Calculations on polar Pca2₁ Hf0.5Zr0.5O2 containing Y on 12.5% of cation sites together with compensating O-site vacancies on 3.12% of O sites ((001) film at 0% biaxial strain, one quasi-random Hf14Zr14Y4O62 cell) with r2SCAN+rVV10 yield a mean Bader charge on O atoms of -1.36 e.
With r2SCAN+rVV10, we obtain for Sr-Mo co-doped m-ZrO2 (P21/c), 3.12 cat% Sr and 3.12 cat% Mo (stress-free, one quasi-random Zr30SrMoO64 cell) a mean Bader charge on O atoms of -1.32 e.